Calculated properties

Within r2SCAN+rVV10 shifted to the HSE06 gap, C10H8O8Zn (C2/c) is found to have a long-wavelength index of refraction of 1.89, an ε∞ of 3.57, a n at 589 nm of 2.06, a static electronic birefringence of 0.331, a birefringence at 589 nm of 0.537 and a reciprocal dispersive power of 4.4.
LaSrO2At (P21/m) was studied in r2SCAN shifted to the HSE06 gap with spin–orbit coupling, where its long-wavelength index of refraction equals 2.03, its ε∞ equals 4.12, its n at 589 nm equals 2.10, its static electronic birefringence equals 0.082, its birefringence at 589 nm equals 0.099 and its reciprocal dispersive power equals 19.